Simulation summary

Calculations on pyrochlore Mn2O7Y2 (couplings: orders-hse06, transition: Curie, tesla: 5) with classical Monte Carlo in a field (on HSE06's couplings and r²SCAN+U's moments) yield a peak magnitude of ΔSM for μ₀ΔH = 5 T of 10.4 J/(kg K) and a maximum magnetocaloric entropy change per unit volume at 5 T of 56 mJ/(cm³ K).